First-principles data

alpha-Al₂O₃ (R3̄c), Pt(Al) center, charge -3, atom: Al with 6 O at 1.77 to 2.24 Å, 3.0 Å from the defect by DFT-r2SCAN → ground-state q_Bader(Al) 2.50 e, Δq_Bader(Al) relative to the pristine bulk -0.01 e